Simulation summary

We ran r2SCAN on Mg3 O5 Ru1 [No. 31] and found that its formation energy is -2.34 eV atom⁻¹.
We ran r2SCAN+U on CuZnNiO3 [Cm] and found that its formation energy is -1.19 eV atom⁻¹.
When Y2Ni2S5 [Cmc21] is calculated with r2SCAN, the formation energy is -1.47 eV atom⁻¹.
We ran optB86b-vdW on Ru1 S8 Ta3 [No. 44] and found that its formation energy is -0.98 eV atom⁻¹.
When Mg1 O6 Sb1 Ta1 [No. 60] is calculated with r2SCAN+rVV10, the formation energy is -2.59 eV atom⁻¹.
When Ba1 Cr2 O6 Ru1 [No. 63] is calculated with r2SCAN+U, the formation energy is -2.23 eV atom⁻¹.
We ran r2SCAN on iron mononitride (FeN) [No. 131] and found that its formation energy is 0.11 eV atom⁻¹.
We ran r2SCAN+U on In3 Ni1 O6 [No. 147] and found that its formation energy is -1.63 eV atom⁻¹.